Computed values

With PBE0@PBE, we obtain for monoclinic MgN4Si2Zn [#4] (-0.8% uniaxial strain along [100]) a computed energy band gap of 5.9 eV.

Calculations on orthorhombic CoCuLa4O8 [#65] with PBE+U yield a net spin moment of 0.2 μB/atom.

With PBE, we obtain for cubic perovskite BaMoO3 (at 4 GPa) a N(E) within ~0.2 eV of EF of 0.389 states/eV per atom.

With r2SCAN, we obtain for Cu2HgSnS4 [I-4] a structural energy difference relative to the I-42m form of 3.56 meV atom⁻¹.

With PBEsol, we obtain for Th2PO2I [P4mm] an elastic tensor component C13 of 23.93 GPa, an elastic tensor component C33 of 49.70 GPa, an elastic tensor component C44 of 33.32 GPa, a Poisson's ratio νH in the Hill approximation of 0.164, a polycrystalline longitudinal sound velocity of 3.520 km s⁻¹ and a transverse sound velocity vt of the polycrystalline aggregate of 2.232 km s⁻¹.

Calculations on trigonal CdS2Zn [#156] (on the lattice of CdZnSe2) with PBE+D3 (remark: without LO-TO splitting) yield an ω_max(Γ) of 267 cm-1.

With PBEsol, we obtain for Sr2FeSeO6 [Fm-3m] (on the lattice of Sr2FeSO6) a largest single-site spin moment (m_max) of 3.461 μB.

Calculations on trigonal Hf2N3Ru [#164] with PBE yield an average volume per atom of 11 Å³ per atom.

Calculations on tetragonal AlGa2P3 [#119] with r2SCAN yield an average volume per atom of 21 Å³ per atom.

Calculations on rhombohedral GaInO6Sc2 [#146] with HSEsol yield a computed energy band gap of 4.9 eV.

With AM05, we obtain for tetragonal Ba3O9Ti2Zr [#99] a computed direct gap Eg,dir of 1.978 eV.

Calculations on cubic CuLiS8Ti4 [#216] with PBEsol yield an average volume per atom of 17 Å³ per atom.